Computed values

Calculations on the aqueous equilibrium [Cu(NH3)5]²⁺ + NH3 ⇌ [Cu(NH3)6]²⁺ with LC-ωPBE-D3(BJ)/SMD//B3LYP-D4 with no outer waters (remark: the same calculation in ωB97M-V/SMD missed its lab check; the method's mean absolute error on like measurements is 8.8 log units) yield a log₁₀ K$_{bind}$ (25 °C) of -2.7.
Calculations on the formation of [Co(C$_{2}$H$_{3}$N$_{3}$)(H$_{2}$O)$_{5}$]³⁺ from [Co(H$_{2}$O)$_{6}$]³⁺ and C$_{2}$H$_{3}$N$_{3}$ in water with loss of H$_{2}$O (ligand, in any protonation state: 1,2,4-triazole) with ωB97M-V/C-PCM//B3LYP-D4 with no outer waters (remark: the same calculation in ωB97M-V/SMD missed its lab check) yield a log₁₀ K$_{bind}$ (25 °C) of 13.4.
With ωB97M-V/SMD//B3LYP-D4 with 12 explicit outer waters, we obtain for the reaction [Sc(H$_{2}$O)$_{7}$]³⁺ + C$_{4}$H$_{4}$O$_{6}$²⁻ ⇌ [Sc(C$_{4}$H$_{4}$O$_{6}$)(H$_{2}$O)$_{4}$]⁺ + 3 H$_{2}$O in aqueous solution (ligand, in any protonation state: L-tartrate) (remark: this method missed its lab check; the method's mean absolute error on like measurements is 1.8 log units) a log₁₀ K$_{bind}$ (25 °C) of 7.3 and a ΔG° of reaction at 25 °C of -41.6 kJ mol⁻¹.
With ωB97M-V/SMD//B3LYP-D4 with 12 explicit outer waters, we obtain for the aqueous equilibrium [Ba(H2O)9]²⁺ + NO3⁻ ⇌ [Ba(NO3)(H2O)8]⁺ + H2O (ligand, in any protonation state: nitrate) (remark: this method missed its lab check; the method's mean absolute error on like measurements is 1.8 log units) a log₁₀ K$_{bind}$ (25 °C) of 2.2 and a ΔG° of reaction at 25 °C of -12.6 kJ mol⁻¹.
With LC-ωPBE-D3(BJ)/SMD//B3LYP-D4 with no outer waters, we obtain for the aqueous equilibrium [Al(H2O)6]³⁺ + C2H4NO2⁻ ⇌ [Al(C2H5NO2)(OH)(H2O)4]²⁺ + H2O (ligand, in any protonation state: glycinate) (remark: the same calculation in ωB97M-V/SMD missed its lab check; the method's mean absolute error on like measurements is 8.8 log units) a log₁₀ K$_{bind}$ (25 °C) of 19.7.
With ωB97M-V/C-PCM//B3LYP-D4 with no outer waters, we obtain for the aqueous equilibrium [Ga(H2O)6]³⁺ + P2O7⁴⁻ ⇌ [Ga(HP2O7)(OH)(H2O)3]⁻ + 2 H2O (ligand, in any protonation state: pyrophosphate) (remark: the same calculation in ωB97M-V/SMD missed its lab check) a log₁₀ K$_{bind}$ (25 °C) of 75.9.
Calculations on the aqueous equilibrium [Ru(H2O)6]²⁺ + C2O4²⁻ ⇌ [Ru(C2O4)(H2O)4] + 2 H2O (ligand, in any protonation state: oxalate) with ωB97M-V/SMD//B3LYP-D4 with 12 explicit outer waters plus a DLPNO-CCSD(T) correction found without them (remark: the same calculation in ωB97M-V/SMD missed its lab check; the method's mean absolute error on like measurements is 2.3 log units; a structure keeps a stray imaginary mode) yield a log₁₀ K$_{bind}$ (25 °C) of 8.9.
With r2SCAN-D4/SMD//B3LYP-D4 with no outer waters, we obtain for the reaction [Al(H$_{2}$O)$_{6}$]³⁺ + C$_{4}$H$_{2}$O$_{4}$²⁻ ⇌ [Al(C$_{4}$H$_{2}$O$_{4}$)(H$_{2}$O)$_{4}$]⁺ + 2 H$_{2}$O in aqueous solution (ligand, in any protonation state: maleate) (remark: the same calculation in ωB97M-V/SMD missed its lab check; the method's mean absolute error on like measurements is 8.8 log units) a log₁₀ K$_{bind}$ (25 °C) of 21.1.
With r2SCAN-D4/SMD//B3LYP-D4 with no outer waters, we obtain for the reaction [Sc(H$_{2}$O)$_{7}$]³⁺ + HPO$_{4}$²⁻ ⇌ [Sc(HPO$_{4}$)(H$_{2}$O)$_{5}$]⁺ + 2 H$_{2}$O in aqueous solution (ligand, in any protonation state: phosphate) (remark: the same calculation in ωB97M-V/SMD missed its lab check; the method's mean absolute error on like measurements is 8.8 log units) a log₁₀ K$_{bind}$ (25 °C) of 24.1.
Calculations on the aqueous equilibrium [Cr(NH3)2(H2O)4]³⁺ + NH3 ⇌ [Cr(NH3)3(H2O)3]³⁺ + H2O with ωB97M-V/C-PCM//B3LYP-D4 with no outer waters (remark: the same calculation in ωB97M-V/SMD missed its lab check) yield a log₁₀ K$_{bind}$ (25 °C) of 7.5.
With PBE0-D3(BJ)/SMD//B3LYP-D4 with 12 explicit outer waters, we obtain for the aqueous ligand substitution [Ru(H$_{2}$O)$_{6}$]³⁺ + C$_{3}$H$_{10}$N$_{2}$ → [Ru(C$_{3}$H$_{10}$N$_{2}$)(H$_{2}$O)$_{4}$]³⁺ + 2 H$_{2}$O (ligand, in any protonation state: 1,3-diaminopropane) (remark: the same calculation in ωB97M-V/SMD missed its lab check; the method's mean absolute error on like measurements is 2.2 log units) a log₁₀ K$_{bind}$ (25 °C) of 23.2.
Calculations on the conversion of [Cu(H$_{2}$O)$_{6}$]²⁺ to dissolved [Cu(C$_{3}$H$_{5}$NO$_{2}$S)(H$_{2}$O)$_{3}$] in water with uptake of one C$_{3}$H$_{5}$NO$_{2}$S²⁻ and loss of 3 H$_{2}$O (ligand, in any protonation state: L-cysteinate) with ωB97M-V/SMD//B3LYP-D4 with 12 explicit outer waters (remark: this method missed its lab check; the method's mean absolute error on like measurements is 1.8 log units) yield a log₁₀ K$_{bind}$ (25 °C) of 19.6 and a ΔG° of reaction at 25 °C of -112.1 kJ mol⁻¹.